Computed values

crystal; case; method; shortest Mn-Rh contact [Å]; Bader charge of the Mn solute [e]; grain boundary expansion relative to the clean boundary, measured along the boundary normal [Å]; magnetic moment of the Mn solute [μB]
Mn at the Σ11 STGB (boundary plane (113), tilt axis [1-10]) in fcc Rh; solute in place of Rh, solute density per area 2.78 nm⁻²; r2SCAN; 2.50; 0.89; 0.00; 3.64